First-principles data

GaMg<sub>5</sub> [Cmmm] was studied in DFT-r2SCAN, where its elastic stiffness constant C<sub>11</sub> equals 72.2 GPa, its elastic stiffness constant C<sub>12</sub> equals 33.6 GPa, its elastic stiffness constant C<sub>13</sub> equals 25.2 GPa, its elastic stiffness constant C<sub>22</sub> equals 62.8 GPa, its elastic stiffness constant C<sub>23</sub> equals 34.6 GPa and its elastic stiffness constant C<sub>33</sub> equals 72.6 GPa.